Computed values

## amorphous SiO2 with one OH group to six Si (modelled as Si36O75H6), reaction Si-OH + H2O → Si-OH + H2O of one molecule with one Si-OH bond, at one 1.62 Å bond picked for a low product, with the attacked Si bonded to 4 O, and the leaving O to 1 H and 1 Si at an angle of 116° to the bond, in the product
r2SCAN+rVV10 results
remark: the glass is a bond-switching model
Bader charge on the attacked Si atom: 3.26 e
q_Bader(O of the molecule): -1.50 e

## 2×1-reconstructed Si0.5Ge0.5(100) surface, one Cl per dimer atom, etch step (*Si)2GeCl2 + Cl(g) → (*Si)GeCl3 + *Si• (Cl• breaking the Ge-Si back bond, from the Ge side; once the site has reacted with 1 Cl2), 1.22 nm² cell, Ge site starting with 2.14 and 2.24 Å bonds to Cl and 2.37 and 2.46 Å bonds to Si
r2SCAN+rVV10 results
remark: not checked against measurements; includes the strain of a crowded layer; one random arrangement of the alloy; without the halogen atom's spin-orbit coupling
E_ads of the reactant prior to reaction (more negative = stronger binding): -0.29 eV